First-principles data

According to harmonic transition-state theory on RPBE//rev-vdW-DF2, the reaction Ru(acac)3* → Ru(CH3C(O)CHC(CH2)O)(acac)2* + H* on Ru(0001) precovered with 5.7 NH per nm² (1.59 nm² cell, acac: acetylacetonate) (remark: may be too fast, as any rise to the separated fragments isn't counted; the reactant is unbound in this method, so this means little) has a base-10 logarithm of the forward reaction rate constant in s⁻¹ at 200 °C of 11.0, a base-10 logarithm of the forward reaction rate constant in s⁻¹ at 300 °C of 11.2 and a base-10 logarithm of the forward reaction rate constant in s⁻¹ at 400 °C of 11.4.
At the DD-r2SCAN + one-dimensional multiphonon theory with HSE06 coupling level, a complex of the silicon vacancy and boron at the carbon position in 4H-SiC (on the hexagonal site of Si and the quasi-cubic site of C, magnetic moment 1 μB at charge +2 and 0 μB at charge +1, metastable configuration at charge +1) (remark: it has rearranged away from the named sites; a lower state was found; one charge is never the lowest (negative U); the same atoms are lower as another defect; from an extrapolated curve; other routes probably dominate; such values missed their lab check badly, and real capture can be far faster) shows an electron capture cross-section σ_n at 300 K via direct multiphonon emission, defect charge q = +2 before capture of 3.5e-23 cm².